| Crystal | Symmetry | Functional | Remark | ΔE relative to the WZ phase [meV per atom] |
|---|---|---|---|---|
| rock-salt GaN | Fm-3m | DFT (PBEsol) | - | 428.1 |
| AlN | Fm-3m | LAK | doubtful: it includes the strain energy of another functional's geometry | 217.7 |
| zinc-blende beryllium sulphide | - | HISS | doubtful: it includes the strain energy of another functional's geometry | -8.40 |
| BeTe (beryllium telluride) | P4₂/mnm, No. 136 | DFT (PBEsol) | - | 66.90 |